Computed values

Calculations on AuPd4 [R-3m] with HSE06 hybrid DFT yield a computed band gap of 0.00 eV.
Calculations on SrPtGa2Ge [I4mm] (at 10 GPa) with AM05 yield a computed band gap of 0.00 eV.